{"formula": "In4Al3Sb7", "sg": "Cm", "xc": "PBE0", "calculated maximum gap around the Fermi energy [eV]": 1.481, "calculated energy gap between occupied and unoccupied states [eV]": 1.481}
{"formula": "Ga2PAs", "sg": "P21/m", "xc": "HSE06", "lattice constant a [angstrom]": 6.818, "b-axis length [angstrom]": 3.937, "lattice constant c [angstrom]": 6.906, "D_calc [g/cc]": 4.653, "mean nearest-neighbour distance [angstrom]": 2.355, "∠(a, c) of the conventional cell [deg]": 109.2}
{"formula": "chalcopyrite cadmium tin arsenide", "case": "point defect S_As, 1/20 substitution", "xc": "SevenNet-0 (machine-learned potential)", "ΔE_sub [eV]": -0.6}
{"formula": "tetragonal RuCuAl4 intermetallic", "sg": "P4/nbm", "xc": "PBEsol", "V/N [Å^3/atom]": 15}
{"formula": "orthorhombic ordered ZnS0.2Te0.8", "sg": "Imm2", "case": "(100) surface, t_film = 8.4 Å", "xc": "PBEsol", "surface energy per unit area [J m⁻²]": 0.3}
{"formula": "tetragonal Sc2SbTe", "sg": "P4/mmm", "case": "point defect Se_Te, 1/8 substitution", "xc": "r2SCAN", "lattice constant a [angstrom]": 4.142, "lattice constant c [angstrom]": 5.857, "doped-site bond distance d_avg, averaged over the 6 nearest neighbours [angstrom]": 2.760, "change in average atomic volume [%]": -1.140}
{"formula": "tetragonal NpNi2Ge2 (neptunium nickel germanide)", "sg": "I4/mmm", "case": "(100) surface, t_film = 6.0 Å", "xc": "PBEsol+SOC", "remark": "not the ground state; doubtful", "magnetic moment per atom [Bohr magnetons per atom]": 0.5}
{"formula": "orthorhombic ordered In0.5Ga0.5P0.25As0.75", "sg": "Fmm2", "case": "neutral point defect V_Ga, relative to the pure elements, supercell of 32 atoms", "xc": "HSE06", "remark": "doubtful: it includes the strain energy of another functional's geometry", "E_f [eV]": 4.4}